As2 Ca1 In2 O7 in R32
functional: r²SCAN
energy of formation: -1.75 eV per atom

Ba2 I6 Sr1 in P6̄2m
functional: r²SCAN+rVV10
energy of formation: -2.05 eV per atom

Cs2Rb2HgSb2 in R-3m
functional: r²SCAN+rVV10
energy of formation: -0.57 eV per atom

Zr2VSe4 in C2/m
functional: r²SCAN
energy of formation: -1.43 eV per atom

C3 Co3 Mn4 Sc2 in C2/c
functional: r²SCAN
energy of formation: -0.23 eV per atom

Al1 Au1 Cu6 in P6̄m2
functional: r²SCAN
energy of formation: -0.10 eV per atom

Ba2IrO4 in P21/c
functional: r²SCAN
energy of formation: -2.07 eV per atom

Ga3 Pt2 Y1 in P6/mmm
functional: r²SCAN
energy of formation: -0.86 eV per atom